CoVO2(OH)2 [P21]; r2SCAN+rVV10; E_f -1.71 eV per atom
SrAu [Cmcm], non-spin-polarized; PBE; E_f -0.78 eV per atom
CsAc2CuSe6 [C2/m]; r2SCAN+rVV10; E_f -1.51 eV per atom
Y4Ag4O9 [R3m]; r2SCAN; E_f -2.31 eV per atom
Ca3MnO2(OH)5 [P-1]; r2SCAN+U+rVV10; E_f -2.12 eV per atom
(H3O)CoBr3 [R3c]; r2SCAN; E_f -0.70 eV per atom
Li5GaSe4 [I-42m]; HSEsol; E_f -1.17 eV per atom
Li2VH4 [Pbam]; r2SCAN; E_f -0.39 eV per atom